Relaxed structures from a DFT study of the gas-phase protolysis MoO2(NH2)Br + NH3 → MoO2(NH2)2 + HBr

They can include metastable forms and fragments. Learned potentials proposed many of the starting structures.

The reactants' complex (1 Br, 5 H, 1 Mo, 2 N and 2 O atoms, singlet), relaxed in ωB97X-D3(BJ):
11
pbc="F F F"
Mo -0.196 -0.14 0.401
Br -1.31 0.837 -1.627
N -1.869 -0.308 1.336
H -2.51 -1.077 1.194
H -2.312 0.459 1.824
O 0.351 -1.727 0.359
O 0.688 0.855 1.423
N 1.585 0.234 -1.064
H 1.467 -0.293 -1.923
H 1.656 1.217 -1.308
H 2.449 -0.057 -0.615
